[ωB97X-D3(BJ)] gaseous MnS⁺, quintet, cation of: manganese monosulfide: Mn-S distance = 2.137 Å